HSE06-D3(BJ)//r2SCAN+rVV10 run on NiF₂(110), vacancy left by removing a top Ni atom (originally bonded to 5 F) and 2 F, lateral cell area of 1.20 nm² (remark: not checked against measurements) finished: change in energy once the other metal atoms can change sites = -1.06 eV
CCSD(T)//ωB97X-D3(BJ) run on neutral loss of NH₂ on electron ionization of gaseous PH(NH₂) (products: PH⁺ + NH₂ + 2 e⁻) (remark: not checked against measurements; a structure keeps a stray imaginary mode) finished: thermodynamic threshold energy at 0 K = 13.35 eV
optB88-vdW//r2SCAN+rVV10 run on amorphous Al₂O₃ with 7.2 OH/nm², MoCl5 adsorbed on a full inhibitor layer of ethanethiol (bound by EtSH + OH* → C2H5S* + H2O; 4.5 per nm²), lateral cell area: 1.11 nm² (remark: not checked against measurements; one patch of a glass that a learned potential made; the slab has a lower form) finished: ΔE_ads for the molecularly adsorbed state (negative = stable) = -1.27 eV
r2SCAN+rVV10 run on Si0.5Ge0.5(100)-(2×1), with one Cl on each dimer atom, reaction PCl3 → PCl2* + Cl* (opening one of the surface's Si-Ge bonds), 1.22 nm² cell (remark: one random arrangement of the alloy) finished: dTS(P–Ge) of the bond formed in the reaction = 2.87 Å, dTS(Cl–Si) of the bond formed in the reaction = 2.14 Å, dTS(P–Cl) of the bond cleaved in the reaction = 2.66 Å, dTS(Ge–Si) of the bond cleaved in the reaction = 3.13 Å, lower bound on ν_imag of the transition state = 135 1/cm, zero-point energy correction to the transition-state energy relative to the separated reactants = 0.00 eV